DFT results

r2SCAN+rVV10 with spin–orbit coupling predicts that Se adatom on free-standing monolayer h-BN (remark: such values missed their lab check) has a (0/-1) level relative to the valence band maximum of 3.13 eV and a position of the 0/-1 defect transition level relative to E_vac of -2.91 eV.
DD-r2SCAN predicts that a pair made of interstitial H and Al-site Ti in w-aluminum nitride (in its lowest form at each charge) (remark: the pair may not be bound; not checked against measurements) has a (+2/0) level relative to the valence band maximum of 2.73 eV, a shift per unit pressure of the (+2/0) defect level measured from the valence band edge, E_T − E_V of -1 meV/GPa and a pressure coefficient of E_C − ε(+2/0) of 45 meV/GPa.
DD-RSH-CAM predicts that Mo on C's site in C (Fd-3m) (remark: less sure for a partly filled d or f shell) has a (+1/0) level relative to the valence band maximum of 0.86 eV and a (+1/0) level's depth below the conduction band minimum of 4.70 eV.
DD-r2SCAN predicts that F on O's site next to a vacancy of O in monoclinic HfO2 (P21/c) (in its lowest form at each charge) (remark: not checked against measurements) has a (0/-1) level relative to the valence band maximum of 5.94 eV, a shift per unit pressure of the (0/-1) defect level measured from the valence band edge, E_T − E_V of 13 meV/GPa and a pressure coefficient of E_C − ε(0/-1) of -5 meV/GPa.
r2SCAN with HSE06 band edges predicts that Ge-site Cd in zincblende GeSi (remark: a charge may not be stable) has a (0/-1) level relative to the valence band maximum of 0.41 eV, a (0/-1) level's depth below the conduction band minimum of 0.69 eV, a (-1/-2) level relative to the valence band maximum of 0.80 eV and a (-1/-2) level's depth below the conduction band minimum of 0.30 eV.
HSE06 gives interstitial N in α-quartz silica (remark: a lower state may be missing; the host's gap may be too narrow; this method missed its lab check) a (+2/+1) level relative to the valence band maximum of 1.38 eV, a (+2/+1) level's depth below the conduction band minimum of 6.45 eV, a (+1/0) level relative to the valence band maximum of 2.31 eV, a (+1/0) level's depth below the conduction band minimum of 5.51 eV, a (0/-1) level relative to the valence band maximum of 4.76 eV and a (0/-1) level's depth below the conduction band minimum of 3.06 eV.
HSE06 gives Zr-site Er in HZO (HfZrO4) (Cmmm) (remark: a lower state may be missing; the host's gap may be too narrow; not checked against measurements; 4f levels left out) a (+1/-1) level relative to the valence band maximum of 0.32 eV and a (+1/-1) level's depth below the conduction band minimum of 5.00 eV.
r2SCAN with HSE06 band edges predicts that Se on O's site in ZrO2 (Pca21) (on the 4a site with 3 Zr + 1 O neighbours at a mean 2.23 Å) (remark: an unsure finite-size correction; the host's gap may be too narrow) has a (+4/+2) level relative to the valence band maximum of 1.38 eV and a (+4/+2) level's depth below the conduction band minimum of 4.12 eV.
HSE06 predicts that interstitial O in Al7N8Sc (Cm) (an ordered alloy) (remark: a lower state may be missing; a charge may not be stable; the carriers may be the host's own; the host's gap may be too narrow; this method missed its lab check) has a (+2/+1) level relative to the valence band maximum of 0.00 eV and a (+2/+1) level's depth below the conduction band minimum of 5.37 eV.
r2SCAN predicts that a pair made of Ga-site Si and O-site N in monoclinic gallium oxide (in its lowest form at each charge) (remark: the pair may not be bound; its two charges lie on unlike sites or axes; not checked against measurements) has a (+1/0) level relative to the valence band maximum of 1.16 eV, a shift per unit pressure of the (+1/0) defect level measured from the valence band edge, E_T − E_V of -2 meV/GPa and a pressure coefficient of E_C − ε(+1/0) of 47 meV/GPa.
DD-r2SCAN predicts that N-site As in β-silicon nitride (on the N site with 3 Si neighbours at a mean 1.74 Å, net spin 1 μB at charge +1 and 0 μB at charge 0, in a metastable form at charge +1) (remark: one charge is never the lowest (negative U)) has a (+1/0) level relative to the valence band maximum of 1.33 eV and a (+1/0) level's depth below the conduction band minimum of 5.62 eV.
HSE06 gives Ga-site Ca in ZB gallium arsenide (remark: a lower state may be missing; spin-orbit coupling matters here, and is left out; may be too deep; not checked against measurements) a (0/-1) level relative to the valence band maximum of 0.25 eV and a (0/-1) level's depth below the conduction band minimum of 1.11 eV.